| compound | symmetry | system | theory | result |
|---|---|---|---|---|
| AuGaS2 | I-42d | in the unit cell of AgGaS2 | hybrid DFT (HSE06) | lowest ω_opt(Γ) (< 0 if imaginary) -40.90 cm⁻¹ |
| Ru4CoNi5 | P2/m | - | DFT (PBEsol) | compression modulus 259 GPa |